Relaxed structures from a DFT study of MgZnO2 (Pmc21) with Hf on 12.5% of the Mg sites (2.6×10²¹ cm⁻³); ordered alloy, periodic array of neutral dopants, at the undoped r2SCAN lattice

They can include metastable forms, forms that only their symmetry keeps from distorting, and reference structures, such as a clean host or a free molecule. Many lattices were held, and may come from another functional.

A doped cell (1 Hf, 7 Mg, 16 O and 8 Zn atoms), relaxed in r2SCAN on the undoped crystal's lattice:
32
Lattice="0 -5.614 5.1527 0 5.614 5.1527 -6.5291 0 -5.1527" pbc="T T T"
O -4.878 -1.882 -1.985
Zn -4.874 -1.791 -0.011
Mg -3.318 0.933 0.004
Zn -4.842 3.711 -0.016
O -4.859 -3.754 0.607
O -3.248 -0.905 0.629
O -4.926 1.849 0.573
O -1.67 1.86 0.607
Zn -1.675 -3.737 2.543
Zn -4.855 1.877 2.543
Mg -3.266 -0.955 2.584
Mg -3.263 4.659 2.584
Zn -4.85 -3.728 2.683
Mg 0 -1.023 2.653
Zn -1.679 1.886 2.683
O 0 0.894 3.072
O -3.246 -4.716 3.206
O -1.651 -1.882 3.168
O -4.904 -1.841 3.162
O -3.283 0.897 3.206
O -1.625 3.773 3.162
Zn -1.656 -1.791 5.142
Mg 0 0.961 5.076
Zn -1.687 3.711 5.136
Hf 0 -4.645 5.244
Mg -3.211 0.933 5.157
O 0 -0.885 5.73
O -1.603 1.849 5.726
O -3.281 -0.905 5.781
O 0 4.704 5.803
Mg 0 -0.996 7.676
O 0 0.863 8.44

A doped cell (1 Hf, 7 Mg, 16 O and 8 Zn atoms), relaxed in r2SCAN on the undoped crystal's lattice:
32
Lattice="0 -5.614 5.1527 0 5.614 5.1527 -6.5291 0 -5.1527" pbc="T T T"
O -4.86 -1.804 -2.103
Zn -5.188 -1.936 -0.066
Mg -3.418 0.807 0.007
Zn -4.773 3.776 0.041
O -3.472 -1.059 0.572
O -4.894 1.912 0.599
O -4.744 -4.113 0.751
O -1.785 1.501 0.751
Mg -3.333 -0.963 2.535
Mg -3.196 4.651 2.535
Zn -1.668 -3.687 2.567
Mg 0 -0.945 2.574
Zn -4.861 1.927 2.567
Zn -4.829 -3.746 2.685
Zn -1.7 1.868 2.685
O -1.669 -1.804 3.05
O -3.202 -4.73 3.22
O -4.91 -1.879 3.218
O -3.328 0.884 3.22
O 0 0.939 3.15
O -1.619 3.735 3.218
Zn -1.341 -1.936 5.087
Mg 0 1.108 5.12
Hf 0 -4.523 5.198
Mg -3.111 0.807 5.159
Zn -1.756 3.776 5.193
O -3.057 -1.059 5.725
O 0 4.711 5.721
O -1.635 1.912 5.752
O 0 -0.625 5.863
Mg 0 -0.999 7.737
O 0 0.895 8.393
